Computed values

We ran r2SCAN+rVV10 on the reaction Al* + F* + Al(CH3)3(g) → Al(CH3)* + AlF(CH3)2(g) at a top Al atom (originally bonded to 5 F) on (11-20) surface of α-AlF3 (1.39 nm² cell) (remark: not checked against measurements) and found that its reaction energy of the ligand's uptake is -0.29 eV.
We ran rev-vdW-DF2//r2SCAN+rVV10 on the reaction Al(OCH3)* + CH3OH(g) → Al(OCH3)2* + H* (on O) at a top Al atom (originally bonded to 3 O) on adsorbate-free amorphous Al2O3 (1.11 nm² cell) (remark: not checked against measurements; one patch of a glass that a learned potential made) and found that its reaction energy of the ligand's uptake is -2.36 eV.
We ran rev-vdW-DF2//r2SCAN+rVV10 on the reaction Hf(NMe2)3* + Cl* + HNMe2(g) → Hf(NMe2)4* + HCl(g) at a top Hf atom (originally bonded to 4 O and 3 Cl) on chlorinated monoclinic HfO2(-111), with 9.2 Cl per nm² (1.31 nm² cell) (remark: not checked against measurements; a state may be metastable; includes the strain of a crowded layer; may include a rearrangement of the surface) and found that its reaction energy of the ligand's uptake is 1.58 eV.